When CoCuPtTi (#11) is calculated with PET-OMat-S (machine-learned potential) (remark: doubtful: the cell and its end members may not have kept one structure), the energy of mixing from TiPtCu2 and TiPtCo2 in the P21/m structure is 21.60 meV/atom.